Computed values

breaking of the Ta–O bond in the Ta2O5 model compound TaO(OH)2-OTaO(OH)2 by the HO2⁻ ion (its O–O bond remaining unbroken) under aqueous conditions, 1 M etchant, 3 more waters treated explicitly, bond from the metal to the incoming group forms first | ωB97M-V/SMD//B3LYP-D4 (remark: this method missed its lab check; no saddle was found, so a constrained structure stands in for it; includes the metal's uptake of water; the metal may hold too few waters; forms with a further bridge, which can be much lower, were left out) | Gibbs free energy of the fifth transition state (Ta–O bond cleavage) relative to the separated reactants at 25 °C -106.8 kJ/mol
hydroxylated monoclinic ZrO2(-111) surface (4.5 bridging OH/nm²), C atom (bonded to H, O and C, and to O of the surface) of intact adsorbed butanal, adsorbed at a surface density of 0.75 × 10¹⁴ per cm² | PBEsol ΔSCF on r2SCAN+rVV10 geometries (remark: its lab check passed, but had no case like this; a bond of the surface opens) | C 1s core ionization energy (relative to the vacuum level of the surface with no adsorbate, calibrated using one experimental peak) 292.26 eV
Ni diffusion along the Σ5 (310)[001] symmetric tilt grain boundary in fcc Rh | PBEsol (remark: the same calculation in r2SCAN missed its lab check; may depend on the cell's width) | migration activation energy E_m of interstitial(cy) Ni parallel to [1-30] 1.19 eV
substitutional W on the Al sublattice at the Σ9 (221)/[1-10] STGB in CsCl-type NiAl, solute swapped for an Al atom 2.2 Å from the plane of the boundary, one per 0.74 nm² of boundary area | r2SCAN (remark: not checked against measurements) | energy change on moving the solute from a substitutional site in bulk NiAl to the segregation site -0.78 eV
amorphous HfO2 with 6.7 OH per nm², Cl atom (bonded to Sn, and to Hf of the surface) of intact adsorbed SnCl4, coverage 0.84 per nm² | r2SCAN+rVV10 (remark: one small patch, and a learned potential made the glass) | bond length d(Cl-Sn) 2.49 angstrom | r(Cl_ads–Hf_surf) 2.77 angstrom | vertical position with respect to the top non-H surface atom prior to adsorption -0.5 angstrom
GaAs(110), with one OH on each top Ga and one H on each top As, band of the torsion of OH bonded to Ga (the highest in wavenumber of 3 such; one mode per cell) at the reacting site after the step O-H* + MoO2Cl2 → O-MoO2Cl* + HCl, 1.4 nm² cell | rev-vdW-DF2 (remark: the product may have lower forms) | ω_harm 493 cm^-1
reaction chd* → cyclo[CH2CHCHCHCHCH]* + H* on Ir(111) precovered with 1.9 (EtCp) per nm², 1.61 nm² cell, chd: 1,3-cyclohexadiene | rev-vdW-DF2 (remark: this method missed its lab check on clean surfaces' barriers; the clean surface's cell may differ in width) | transition-state energy relative to that on the clean surface, both referenced to the gas phase 0.46 eV
the gas-phase dissociation MnCp(CO)(NH3)⁻ (in loosely held pieces) → Mn(CO)(NH3) + Cp⁻ | ωB97M-V//ωB97X-D3(BJ) (remark: not checked against measurements; spin-contaminated) | dissociation energy (T = 0 K) 1.70 eV
O-deficient site (V_O) with added S close to the a-HfO2/a-In3GaZn2O8 interface, 0.1 Å deep in a-HfO2, measured from interface 1 | TASK (remark: one site in one model; shallow levels aren't counted; the defect moves or rebonds away from this site; includes a wider rearrangement of the stack; a more oxidized form may be more stable; its depth differs with its charge) | energetically favored charge state with the Fermi level at the top of the valence band of amorphous In3GaZn2O8 6 e
rocksalt magnesium monoxide, Cr-for-Mg substitution, charge +1, spin 3/2, about Oh symmetry, nucleus: O with 1 Cr at 2.02 Å and 5 Mg at 2.12 to 2.21 Å, 2.02 Å from the atom with the most spin, mean of 6 alike | HSE06 | atomic p spin population ρ_p (PAW sphere) 0.004 electrons
Mo(PF3)2 on the Si-terminated (110) surface of Mo5Si3 | RPBE//rev-vdW-DF2 (remark: the same calculation in rev-vdW-DF2 missed its lab check) | formation energy relative to Mo(s), HF(g), PH3(g) and H2(g) -2.64 eV
MoO2Cl2 adsorbed on fluorinated anatase TiO2(001) with 4.7 terminal F per nm², associative (non-dissociative) adsorption at 0.78 nm⁻² | r2SCAN+rVV10 (remark: the real surface's reconstruction is left out) | surface deformation energy 1.36 eV | adsorbate deformation energy 1.57 eV | interaction energy between the deformed adsorbate and the deformed surface -4.38 eV | E_ads,nl (nonlocal dispersion part of the adsorption energy) -0.48 eV | ΔE_ZPE on adsorption 0.04 eV | maximum adsorbate vibrational wavenumber (harmonic approximation) 1039 cm^-1